Calculated properties

Formula & Symmetry & System & Functional & Result \\
\hline
yttrium iridium antimonide Y$_{5}$Ir$_{2}$Sb & I4/mcm & - & SCAN & density of states within about 0.4 eV of the Fermi energy 0.819 states/eV per atom \\
intermetallic Ba$_{6}$IrPt$_{2}$ & R-3 & Co$_\text{Ir}$ center, 1 out of 4 & HSE06 & density of states within about 0.4 eV of the Fermi energy 0.555 states/eV per atom \\
β-CoAl & - & - & HSE06 & density of states within about 0.4 eV of the Fermi energy 0.254 states/eV per atom \\
intermetallic MgHfPd$_{2}$ & P6$_{3}$/mmc & - & optB86b-vdW & density of states within about 0.4 eV of the Fermi energy 0.591 states/eV per atom \\
Ti$_{4}$BN$_{2}$ & Cmcm & neutral V$_\text{B}$ center, 42 atoms/cell & PBEsol & density of states within about 0.4 eV of the Fermi energy 0.506 states/eV per atom \\
Ga3AlN2Sb2 & P1 & - & HSE06 & density of states within about 0.4 eV of the Fermi energy 0.124 states/eV per atom \\
Zr$_{3}$SSe$_{3}$Te$_{2}$ & P3m1 & Sb$_\text{Te}$ center (site 1 of 2), 1 out of 8 & LDA & density of states within about 0.4 eV of the Fermi energy 0.293 states/eV per atom \\
intermetallic CaLa$_{3}$Bi$_{4}$ & Pm-3m & Y$_\text{La}$ center, 1 out of 12 & SOGGA & density of states within about 0.4 eV of the Fermi energy 0.709 states/eV per atom \\
Ga3AlN2As2 & Pm & neutral N vacancy (next to 2 Al and 2 Ga), 32-atom cell & PBEsol & density of states within about 0.4 eV of the Fermi energy 0.170 states/eV per atom \\
zirconium carbide Zr$_{6}$C$_{5}$ & C2/m & neutral B$_\text{i}$ center, 33 atoms/cell & HSE06 & density of states within about 0.4 eV of the Fermi energy 0.195 states/eV per atom \\
intermetallic Fe$_{11}$CoNi$_{4}$ & C2/m & - & TM & density of states within about 0.4 eV of the Fermi energy 0.830 states/eV per atom; spin polarization P close to the Fermi level -51.84 %; maximum site-projected spin moment 2.639 Bohr magnetons \\
titanium molybdenum germanide TiMoGe$_{4}$ & C2/m & neutral V$_\text{Mo}$ center, 36 atoms/cell & r2SCAN & density of states within about 0.4 eV of the Fermi energy 0.456 states/eV per atom \\
GdCoSi3 & I4mm & - & HSE06 & density of states within about 0.4 eV of the Fermi energy 0.245 states/eV per atom; spin polarization P close to the Fermi level 3.11 %; maximum site-projected spin moment 7.069 Bohr magnetons \\
molybdenum carbide Mo$_{2}$C & P-31m & - & LDA+SOC & density of states within about 0.4 eV of the Fermi energy 0.673 states/eV per atom \\
Ta4IrC2 & Cmcm & neutral Ta-on-Ir antisite, 42-atom cell & BEEF-vdW & density of states within about 0.4 eV of the Fermi energy 0.463 states/eV per atom \\
Fe3Ir & P4/mmm & Ni substituting for Ir, 1 in 8 & r2SCAN & density of states within about 0.4 eV of the Fermi energy 0.479 states/eV per atom; spin polarization P close to the Fermi level -40.19 %; M$_{tot}$ per cell 76.47 Bohr magnetons; maximum site-projected spin moment 3.095 Bohr magnetons \\
laitakarite (Bi$_{4}$Se$_{2}$S) & - & neutral Bi$_\text{Se}$ center, 28 atoms/cell & vdW-DF2 & density of states within about 0.4 eV of the Fermi energy 0.226 states/eV per atom \\
Ba2Al4Si3Ge & C222 & Sb substituting for Si (5-fold site), 1 in 9 & r2SCAN-L & density of states within about 0.4 eV of the Fermi energy 0.357 states/eV per atom \\
intermetallic Ti$_{2}$Au$_{3}$ & I4/mmm & - & N12 & density of states within about 0.4 eV of the Fermi energy 1.157 states/eV per atom; maximum site-projected spin moment 0.000 Bohr magnetons \\
Zr4GaPN2 & P-6m2 & neutral P interstitial, 32-atom cell & r2SCAN-L & density of states within about 0.4 eV of the Fermi energy 0.328 states/eV per atom \\
MoCo3Si4 & R3 & - & SG4 & density of states within about 0.4 eV of the Fermi energy 0.751 states/eV per atom \\
Au5Sn & R32 & Hf substituting for Au (next to 10 Au and 2 Sn), 1 in 20 & PBEsol & density of states within about 0.4 eV of the Fermi energy 0.339 states/eV per atom \\
TaNb2WP4 & Pmm2 & Ti substituting for Nb (site 2 of 2), 1 in 8 & HSE06 & density of states within about 0.4 eV of the Fermi energy 0.262 states/eV per atom \\
titanium nickel arsenide Ti$_{2}$NiAs & P-1 & - & HSE06 & density of states within about 0.4 eV of the Fermi energy 0.507 states/eV per atom \\